Computed values

Sc4PtAu3 (Pmmm), neutral Sc vacancy (next to 8 Au), 32-atom cell, from the pure elements by PET-OMAD-S (machine-learned potential) => defect formation energy 1.92 eV
V$_{2}$CoGa (P4/mmm), Vac$_\text{Ga}$[0], 32-atom cell, from the pure elements by r2SCAN+rVV10 => defect formation energy 3.38 eV
RbAlSbH (R3m), V$_\text{Sb}$[0], 32-atom cell, from the pure elements by GAM (remark: doubtful: it includes the strain energy of another functional's geometry) => defect formation energy 2.98 eV
SrPbTi2O6 (C2/m), neutral Ti vacancy (site 2 of 2), 40-atom cell, from the pure elements by HSE06 hybrid DFT (remark: doubtful: it includes the strain energy of another functional's geometry) => defect formation energy 11.65 eV
Co$_{6}$AlGe (P4/mmm), V$_\text{Co}$[0] (site 3 of 3), 32-atom cell, from the pure elements by r2SCAN meta-GGA (remark: doubtful: it includes the strain energy of another functional's geometry) => defect formation energy 0.90 eV
Hf$_{3}$TiSe$_{8}$, V$_\text{Hf}$[0] (site 2 of 2) in a sheet, 36-atom cell, from the pure elements by WC (remark: doubtful: it includes the strain energy of another functional's geometry) => defect formation energy 7.24 eV
FeCoPt$_{2}$ (Cm), V$_\text{Pt}$[0] (next to 4 Co, 3 Fe and 5 Pt), 36-atom cell, from the pure elements by DFT (PBEsol) => defect formation energy 2.19 eV
HfSeH$_{2}$ (R3m), V$_\text{H}$[0] (site 2 of 2), 32-atom cell, from the pure elements by DFT-LDA (remark: doubtful: it includes the strain energy of another functional's geometry) => defect formation energy 0.77 eV